DFT results

A C atom (in C8H19HfN2; bonded to 3 H and C; one of 4 alike) of the adsorbed product of the step O-Hf(NEt2)3* → O-Hf(NEt2)(NEtCHMe)* + HNEt2 (earlier: Hf(NEt2)4 binds at O-H and loses NEt2 as HNEt2) on silanol-terminated SiO₂ (α-cristobalite, (101) face) with 4.9 single ≡Si–OH sites per nm² (coverage 0.61 per nm²) was studied in PBEsol ΔSCF on r2SCAN+rVV10 geometries (remark: its lab check passed, but had no case like this; the product may have lower forms), where its C 1s binding energy (referenced to the vacuum level of the adsorbate-free surface, calibrated to one measured line) equals 289.87 eV.
A C atom (in CH3; bonded to 3 H, and to Si of the surface) of reacted HfCp2Me2 (split into C11H13ClHf (with Cl from the slab, with no bond to the surface) and CH3 (on Si)) on Si(100)-(2×1):Cl with Cl–Si–Si–Cl dimers (coverage 0.85 per nm²) was studied in HSE06 ΔSCF on r2SCAN+rVV10 geometries (remark: its lab check passed, but had no case like this; other products may be lower), where its C 1s binding energy (referenced to the vacuum level of the adsorbate-free surface, calibrated to one measured line) equals 289.11 eV.
Within r2SCAN ΔSCF on r2SCAN+rVV10 geometries, a C atom (in C10H9Ru; bonded to H, 2 C and Ru; one of 7 alike) of the adsorbed product of the step RuCp2 → C10H9Ru* + H* (RuCp2 dissociates at a C-H bond of a ring) on pristine ruthenium (0001) substrate (coverage 0.99 per nm²) (remark: its lab check passed, but had no case like this; the product may have lower forms; the hole is probably overscreened in this small cell; a charge-transfer final state, so the main line may lie higher) is found to have a C 1s core-electron binding energy (CEBE) from EF on a scale anchored to one measured line of 284.88 eV.
Within PBEsol ΔSCF on r2SCAN+rVV10 geometries, a C atom (in C5H7O2; bonded to O and 2 C; one of 2 alike) of reacted acetylacetone (enol) (split into C5H7O2 (on Hf) and H (on O)) on bare monoclinic-phase HfO₂ (-111) substrate (coverage 0.76 per nm²) (remark: its lab check passed, but had no case like this; other products may be lower; less sure, as electrons probably drifted into a level that the hole pulls down) is found to have a C 1s binding energy (referenced to the vacuum level of the adsorbate-free surface, calibrated to one measured line) of 292.27 eV.
Within r2SCAN ΔSCF on r2SCAN+rVV10 geometries, a C atom (in C10H31N5Ta; bonded to 3 H and N; one of 10 alike) of reacted Ta(NMe2)5 (turned into C10H31N5Ta (with H from the slab, on O)) on OH-terminated amorphous Al₂O₃ (7.2 OH nm⁻²) (coverage 0.45 per nm²) (remark: its lab check passed, but had no case like this; one small patch, and a learned potential made the glass; the surface is metastable, as it has a lower form; other products may be lower) is found to have a C 1s binding energy (referenced to the vacuum level of the adsorbate-free surface, calibrated to one measured line) of 290.64 eV.
Within PBEsol ΔSCF on r2SCAN+rVV10 geometries, a C atom (in C4H4S; bonded to H and C, and to 3 Mo of the surface) of reacted thiophene (rearranged) on pristine molybdenum (110) substrate (coverage 0.89 per nm²) (remark: its lab check passed, but had no case like this; other products may be lower) is found to have a C 1s core-electron binding energy (CEBE) from EF on a scale anchored to one measured line of 284.02 eV.